Computed values

Formula & Space group & Theory & Result \\
\hline
Sr3Hf3Sb2P4 & P-1 & r2SCAN+SOC & density of states within about 0.4 eV of the Fermi level 0.166 states/eV per atom \\
GaAlPt$_4$Sc$_6$ & No. 12 & r2SCAN meta-GGA & density of states within about 0.4 eV of the Fermi level 0.549 states/eV per atom; highest zone-centre vibration of the computed cell 381.5 cm⁻¹; energy of mixing from Sc3Pt2Al and Sc3Pt2Ga in the Immm structure 0.925 meV/atom \\
Ga$_4$SrBa$_3$Si$_4$ & No. 187 & DFT-LDA & density of states within about 0.4 eV of the Fermi level 0.443 states/eV per atom \\
Ag$_2$C & No. 225 & PBEsol+D3(BJ) & density of states within about 0.4 eV of the Fermi level 0.540 states/eV per atom \\
Sn$_2$WZrSe$_6$S$_2$ & No. 12 & r2SCAN meta-GGA & density of states within about 0.4 eV of the Fermi level 0.406 states/eV per atom; highest zone-centre vibration of the computed cell 315.8 cm⁻¹ \\
C$_3$Si$_{11}$ & No. 160 & AM05 & density of states within about 0.4 eV of the Fermi level 0.146 states/eV per atom \\
paramontroseite VO$_2$ & - & PBEsol+U & density of states within about 0.4 eV of the Fermi level 0.123 states/eV per atom; spin polarisation near the Fermi level 99.96 %; largest spin moment on one atom 1.089 μB \\
Mg$_2$SrBaGe$_2$ & No. 99 & HSE06 hybrid DFT & density of states within about 0.4 eV of the Fermi level 0.068 states/eV per atom \\
GaMg$_3$Ca$_2$ & No. 166 & DFT (PBEsol) & density of states within about 0.4 eV of the Fermi level 0.621 states/eV per atom \\
Ta3Te2 & I4/mmm & HSE06+D3(BJ) & density of states within about 0.4 eV of the Fermi level 0.440 states/eV per atom \\
Nb5VCN5 & P3m1 & rev-vdW-DF2 & density of states within about 0.4 eV of the Fermi level 0.314 states/eV per atom \\
CsCl-type RuTi & - & AM05 & density of states within about 0.4 eV of the Fermi level 0.290 states/eV per atom \\